Computed values

r²SCAN gives SrNp2F12 [I4/mcm] a mean on site force constant (Sr) of 115 N/m, a mean on site force constant (Np) of 572 N/m and a mean on site force constant (F) of 108 N/m. r²SCAN predicts that lead(IV) oxide [I4<sub>1</sub>/amd] has a mean on site force constant (Pb) of 298 N/m and a mean on site force constant (O) of 164 N/m.